When Fe-site Be in L12 GaFe₃ (16.7% Be) is calculated with WC, the electronic density of states near the Fermi level (within about 0.4 eV) is 0.679 states/eV per atom, the electron spin polarization in an energy window around E_F is -42.77 %, the net μ_spin per cell is 9.987 Bohr magnetons and the largest local spin magnetic moment μ_spin is 2.024 Bohr magnetons.

When a neutral C interstitial in Ti5NbCN5 (P3m1) (48-atom cell) is calculated with HSE06, the electronic density of states near the Fermi level (within about 0.4 eV) is 0.298 states/eV per atom.